* NiCuAl5 [No. 160], neutral antisite Ni on the Cu sublattice (Ni_Cu), 28 atoms per supercell, pure elements as reference: MACE-MPA-0 (machine-learned potential) ΔEf -0.6 eV
* Fe2CoPd (110) surface [No. 123], 7.8 Å thick: BLYP work function Φ 4.0 eV
* Ga3As2N [No. 36]: PET-MAD-S 1.6 (machine-learned potential) excess enthalpy over a mechanical mixture of P63mc GaN and P63mc GaAs 149.5 meV per atom
* CsK3Br4 [Im-3m]: DFT (PBE) me* 0.35 m0
* ordered Cs0.75K0.25Br [No. 229]: DFT (r2SCAN) (remark: doubtful: it includes the strain energy of another functional's geometry) excess enthalpy over a mechanical mixture of Pm-3m KBr and Pm-3m CsBr 20.73 meV per atom
* FeNiB2 [Pmn21], (100) surface, 4.6 Å film: DFT (PBE) (remark: doubtful) work function Φ 5.1 eV
* gallite (copper thiogallate), (110) facet, 7.6 Å thick: DFT (LDA) calculated direct band gap 1.176 eV [expt.: bulk CuGaS2 (I-42d): band gap 2.4 eV]
* PtCu [No. 187]: optB88-vdW (remark: doubtful: it includes the strain energy of another functional's geometry) enthalpy of formation -0.1 eV/atom
* CsCl-type CsI [Pm-3m], (110) surface, 6.6 Å film: DFT (PBE) nearest-neighbor distance averaged over all atoms 3.934 Å, separation of the film's two opposite outermost atomic planes 3.280 Å, minimum interatomic distance 3.934 Å
* Ga4Se3S [P3m1], As substituting for S, 1 in 4: PBE+D3(BJ) (remark: doubtful: the moment doesn't fit the electron count, so bands are partly filled on this k-mesh) total magnetic moment per cell 0.555 μ_B, maximum atom-resolved spin moment 0.047 μ_B
* tetragonal WO3 [P4/ncc], N substituting for O (next to 1 W), 8.33% N: DFT (PBE) total magnetic moment per cell 1 μ_B, maximum atom-resolved spin moment 0.530 μ_B
* HfTiGe2Si2 (100) surface [No. 5], 8.8 Å thick: PET-MAD-S 1.6 (machine-learned potential) E_surf 1.6 J m⁻²
* ZrMoN2 [No. 187]: DFT (r2SCAN) lattice constant a 2.977 Å, c lattice constant 5.707 Å
* B20 cobalt monosilicide (001) surface, 11.0 Å thick: DFT (LDA) (remark: doubtful: it includes the strain energy of another functional's geometry) E_surf 2.4 J m⁻²
* Si3Ge2C3 [No. 42]: SCAN enthalpy of formation 0.3 eV/atom
* Ge7C [Cm], Al substituting for Ge (site 6 of 7), 14.3% Al: DFT (PBEsol) lattice constant a 12.89 Å, b lattice parameter 3.576 Å, c lattice constant 6.922 Å, average distance from the impurity site to the 4 nearest atoms 2.525 Å, relative change in mean atomic volume -0.623 %
* Hf2TiC3 [No. 164], neutral Ti vacancy defect (Vac_Ti), 24 atoms per supercell, pure elements as reference: DFT (r2SCAN) ΔEf 9.6 eV
* ordered W0.5Mo0.5S2 [No. 187], substitutional Re on the Mo site (Re_Mo), 1 of 4 replaced: PBE+D3(BJ) ΔE_sub 1.9 eV
* Li2AgP [No. 194]: DFT (PBE) N(E) within ~0.4 eV of EF 0.074 states/eV per atom
* K2Be2AsP (11-20) surface [No. 187], 7.6 Å thick: DFT (PBEsol) conduction band minimum below the vacuum level 2.3 eV
* Ga4TeSe2S [No. 156], substitutional Ge on the Ga site (Ge_Ga) (site 2 of 4), 1 of 16 replaced: r²SCAN+D3(BJ) lattice constant a 3.821 Å, c lattice constant 16.16 Å, average distance from the impurity site to the 4 nearest atoms 2.484 Å, relative change in mean atomic volume 0.784 %
* ordered Cd0.5Zn0.5O [No. 8], neutral O vacancy defect (Vac_O) (site 4 of 6), 36-atom supercell: mBJ calculated maximum bandgap in the neighbourhood of the Fermi energy 1.884 eV, calculated energy gap between occupied and unoccupied states 1.884 eV
* Sr4Hf2ZrTiO12 [P4/m]: hybrid DFT (HSE06) (remark: doubtful: it includes the strain energy of another functional's geometry) excess enthalpy over a mechanical mixture of P4/mbm Sr2HfTiO6 and P4/mbm Sr2HfZrO6 4.780 meV per atom
* Ta2WPtSi3Ge [No. 6]: PET-OMat-S (machine-learned potential) (remark: doubtful: the cell and its end members may not have kept one structure) excess enthalpy over a mechanical mixture of Pm Ta2WPtSi4 and Pm Ta2WPtGe4 -14.37 meV per atom